First-principles data

With MACE-MPA-0 (machine-learned potential), we obtain for BaRhO₆I (space group P312) a lowest optical phonon at the zone centre (negative if imaginary) of 86.41 cm⁻¹.

With SevenNet-l3i5 (machine-learned potential), we obtain for Co₂Ni₂AgAl₅ (space group P2/m) a lowest optical phonon at the zone centre (negative if imaginary) of 76.93 cm⁻¹.

Calculations on ScPdLiAl (space group I4̄m2) with HSE06 yield a lowest optical phonon at the zone centre (negative if imaginary) of 147.1 cm⁻¹.

Calculations on MgCu₂HfTe₄ (space group I4̄2m) with WC yield a lowest optical phonon at the zone centre (negative if imaginary) of 34.48 cm⁻¹.

With PET-MAD-S 1.6 (machine-learned potential), we obtain for TaTiW₄ (space group C2/m) a lowest optical phonon at the zone centre (negative if imaginary) of 118.3 cm⁻¹.

With MACE-MPA-0 (machine-learned potential), we obtain for ordered HgSe₀.₁₂₅Te₀.₈₇₅ (space group R3m) a lowest optical phonon at the zone centre (negative if imaginary) of 12.89 cm⁻¹.

With SevenNet-0 (machine-learned potential), we obtain for Li₂CaNb₂O₇ (space group I4/mmm) a lowest optical phonon at the zone centre (negative if imaginary) of -128.8 cm⁻¹.

Calculations on AuAlO₂ (space group R3m) with MACE-MPA-0 (machine-learned potential) (remark: doubtful: it relaxed to a cell whose proportions differ from the given one's by over 8%) yield a lowest optical phonon at the zone centre (negative if imaginary) of -28.68 cm⁻¹.